DFT results

At the r2SCAN+U level, KMnF4 (space group C2/c) (element: K) shows an average binding energy of the K atoms of 5.89 eV per atom, a V_avg for 100% K extraction of 5.89 V, a volume change upon potassium uptake relative to the potassium-free structure of 26.3 %, an energy above competing phases after complete K removal of 54 meV per atom and an average voltage for full K extraction of 5.89 V.